Calculated properties

monoclinic InLi7O4 (space group C2/m, #12) was studied in MACE-MPA-0 (machine-learned potential), where its lowest optical phonon at the zone centre (negative if imaginary) equals -204.2 cm⁻¹. tetragonal KLiH2Se2 (space group P-4m2, #115) was studied in MACE-MPA-0 (machine-learned potential), where its lowest optical phonon at the zone centre (negative if imaginary) equals -135.6 cm⁻¹.